DFT results

At the r2SCAN molecular dynamics level, the recoil ejection of Mo from the surface of pristine Mo(100) after an uptake of 5.1 S atoms nm⁻² (out-of-plane outward kick to Mo, recoil energy 7.681 eV, surface bonds 9 Mo-Mo and 2 Mo-S, 1.06 Å below the highest atom, 0.79 nm² cell, T 0 K, one MD run) shows a rise of the Mo (at 149.39 fs) of 3.53 Å, a rise of the Mo (at 196.1 fs) of 4.03 Å and a rise of the Mo (at 251.31 fs) of 4.52 Å.